Computed values

[r2SCAN+SOC] ordered PtS0.75Se1.25, V_Se[0] (site 3 of 5) in a sheet, 36-atom supercell, referenced to the pure elements (remark: doubtful: it includes the strain energy of another functional's geometry): defect formation energy = 2.1 eV